First-principles data

A C atom (in C2H6Al; bonded to 3 H and Al; one of 2 alike) of reacted AlMe3 (split into C2H6Al (on O) and CH3 (on Ga)) on amorphous InGaZnO₄ surface with OH at an areal density of 6.9 nm⁻² (surface coverage 0.86 nm⁻²) was studied in r2SCAN ΔSCF on r2SCAN+rVV10 geometries (remark: its lab check passed, but had no case like this; one small patch, and a learned potential made the glass; the surface is metastable, as it has a lower form; other products may be lower), where its E_B(C 1s) (adsorbate-free surface E_vac = 0, calibrated to one experimental line) equals 288.19 eV.
Within PBEsol ΔSCF on r2SCAN+rVV10 geometries, a C atom (in a molecule with no bond to the surface; bonded to 3 H and O) of intact adsorbed Hf(MeCp)2Me(OMe) on amorphous SiO₂ with 4.1 Si-CH₃ groups/nm² (surface coverage 0.69 nm⁻²) (remark: its lab check passed, but had no case like this; one small patch, and a learned potential made the glass) is found to have an E_B(C 1s) (adsorbate-free surface E_vac = 0, calibrated to one experimental line) of 290.85 eV.
Within r2SCAN ΔSCF on r2SCAN+rVV10 geometries, a C atom (bonded to 3 H and C; one of 4 alike) of intact adsorbed Zr(NEtMe)4 on Al₂O₃(0001) (α phase, clean surface) (surface coverage 0.73 nm⁻²) (remark: its lab check passed, but had no case like this) is found to have an E_B(C 1s) (adsorbate-free surface E_vac = 0, calibrated to one experimental line) of 289.89 eV.
A C atom (bonded to 3 H and C) of intact adsorbed EtCOOH on amorphous HfO₂ surface with OH at an areal density of 6.7 nm⁻² (surface coverage 0.84 nm⁻²) was studied in r2SCAN ΔSCF on r2SCAN+rVV10 geometries (remark: its lab check passed, but had no case like this; one small patch, and a learned potential made the glass), where its E_B(C 1s) (adsorbate-free surface E_vac = 0, calibrated to one experimental line) equals 290.18 eV.